DFT results

a (001)-oriented GaAlP2 surface [P2/m, no. 10] (19.4 Å thick) was studied in DFT-PBEsol, where its VBM depth below vacuum equals 4.8 eV.
A 2D sheet of Ga2S3 [Cmc21, no. 36] (layer count 2) was studied in HISS, where its calculated minimum vertical band gap equals 3.396 eV and its orientationally averaged effective hole mass (harmonic average) equals 0.661 m_0. When bulk Ga2S3 (Cc) is measured, the band gap is 3.2 eV.